Simulation summary

| compound | symmetry | case | functional | CBM depth below vacuum [eV] |
|---|---|---|---|---|
| orthorhombic SrSnS2 | Pmn21 | (1 0 0) face, thickness t = 10.4 Å | HISS | 3.11 |
| tetragonal InAl2NP2 | I-4m2 | (1 0 0) face, thickness t = 9.4 Å | r²SCAN+SOC | 4.10 |
| orthorhombic RbUAuTe3 | Cmcm | (1 1 0) face, thickness t = 8.3 Å | r2SCAN | 3.91 |
| trigonal ordered Na0.5Li0.5BeP | P-3m1 | (11-20) face, thickness t = 9.1 Å | PBEsol | 3.26 |